Simulation summary

At the DFT (PBEsol) level, the (0001) facet of rhombohedral Mo2Ti3 (R-3m) (film thickness 13.7 Å) shows a computed band gap of 0.0 eV. At the vdW-DF3-opt2 level, the (101) facet of tetragonal AlRu4Ti5 (P4/mmm) (film thickness 12.0 Å) shows a computed band gap of 0.0 eV. At the r2SCAN+rVV10 level, monoclinic Cr2TiTeS5 (Cm) shows a computed band gap of 0.0 eV. According to HSE06 hybrid DFT, the (100) surface of Sc2Ti2Sn2O (I4/mmm) (4.1 Å film) has a computed band gap of 0.0 eV. At the r2SCAN+D3(BJ) level, an isolated sheet of triclinic antimony monophosphide (SbP) (P-1) (4 ML) shows a computed band gap of 0.0 eV. At the r2SCAN meta-GGA level, the (11-20) facet of trigonal NbHfVC3 (P3m1) (film thickness 7.8 Å) shows a computed band gap of 0.0 eV. At the HSE06 hybrid DFT level, the (10-10) facet of rhombohedral RhRu5 (R32) (film thickness 4.0 Å) shows a computed band gap of 0.0 eV. According to DFT (PBEsol), the (110) facet of L21-AlNi2Ti (film thickness 8.2 Å) has a computed band gap of 0.0 eV. Measurements on bulk AlNi2Ti (Heusler, Fm-3m) find a band gap of 0 eV (a metal, no gap). At the r2SCAN meta-GGA level, the (010) facet of orthorhombic LiNaTe (Pnma) (film thickness 4.6 Å) shows a computed band gap of 2.5 eV. At the HISS level, the (100) facet of tetragonal Al4NiCoRu2 (I4/mmm) (film thickness 4.2 Å) shows a computed band gap of 0.0 eV. According to HSE06 hybrid DFT, the (11-20) surface of SrPtSb (P-6m2) (11.3 Å film) has a computed band gap of 0.0 eV. According to DFT-LDA, tetragonal La4CaTe5 (I4/mmm) has a computed band gap of 0.0 eV. According to DFT-LDA, the (11-20) surface of CsLiTeCl6 (P312) (9.9 Å film) has a computed band gap of 0.9 eV. According to HISS, an isolated sheet of rhombohedral strontium diiodide (SrI2) (R-3m) (2 ML) has a computed band gap of 5.5 eV. At the N12 level, the (100) facet of tetragonal WV2Si2 (P4/mbm) (film thickness 12.9 Å) shows a computed band gap of 0.0 eV. At the HISS level, the (010) surface of CdHg4SeTe4 (Imm2) (9.1 Å film) shows a computed band gap of 1.6 eV. At the HSE06 hybrid DFT level, orthorhombic ZnSr2PAs (Cmc2_1) shows a computed band gap of 1.3 eV. According to HSE06 hybrid DFT, orthorhombic Ag3Pd5 (Cmmm) has a computed band gap of 0.0 eV. According to HSE06+D3(BJ), orthorhombic AgS2 (Fmmm) has a computed band gap of 0.0 eV. At the DFT (PBEsol) level, a film with its surfaces parallel to the (010) planes of Co2FeB (~10 Å thick) shows a computed band gap of 0.0 eV. At the TM level, orthorhombic Pd2Y7S2 (Imm2) shows a computed band gap of 0.0 eV. At the MVS level, the (010) facet of orthorhombic AlGa2P2Sb (Imm2) (film thickness 12.0 Å) shows a computed band gap of 0.9 eV. According to HSE06 hybrid DFT, the (110) facet of tetragonal Ni2Co3Si5 (P4/mmm) (film thickness 5.9 Å) has a computed band gap of 0.0 eV. At the DFT-LDA level, SrCaZnAs2 (Cmc21) shows a computed band gap of 0.6 eV. At the HSE06 hybrid DFT level, the (11-20) facet of rhombohedral TiBaH4 (R-3m) (film thickness 6.9 Å) shows a computed band gap of 0.0 eV. At the PBEsol+D3(BJ) level, the (11-20) surface of CaMg5As4 (P-3m1) (8.6 Å film) shows a computed band gap of 0.8 eV. According to HISS, rhombohedral Zn2HgS2Se (R3m) has a computed band gap of 1.4 eV. At the DFT-LDA level, rhombohedral Al4NiYGe2 (R-3m) shows a computed band gap of 0.0 eV. According to HSE06+D3(BJ), CaMn2O8 (P-3m1) has a computed band gap of 2.8 eV. At the HSE06+D3(BJ) level, Al5GaSe6 (Cm) shows a computed band gap of 1.6 eV. According to HSE06 hybrid DFT, orthorhombic SnGeSi (Imma) (remark: doubtful) has a computed band gap of 0.2 eV. According to HSE06 hybrid DFT, the (010) facet of monoclinic niobium diphosphide (NbP2) (C2/m) (film thickness 9.7 Å) has a computed band gap of 0.0 eV.